{"formula": "amorphous SiO₂ with a surface OH density of 4.1 nm⁻²", "case": "band of the C-H stretch of CH3 bonded to N (the higher in wavenumber of 2 such; 3 modes per cell) at the reacting site after the step O-H* + SiMe2(NMe2)2 → O-SiMe(NMe2)2* + CH4, cell area 1.5 nm²", "xc": "rev-vdW-DF2", "remark": "not checked against measurements; one small patch, and a learned potential made the glass; the product may have lower forms", "per-cell infrared absorption intensity for light polarized normal to the surface [km/mol]": 17}
{"formula": "otherwise H-covered Si(001)-2×1", "case": "band of the antisymmetric deformation of GeH3 bonded to Ge (2 modes per cell) at the reacting site after the step GeH4(g) → GeH3* + H* (at the two atoms of one dimer (bare Ge and bare Ge)), 2.4 nm² cell", "xc": "PBEsol", "remark": "not checked against measurements; the product may have lower forms", "per-cell infrared absorption intensity for light polarized normal to the surface [km/mol]": 3.3}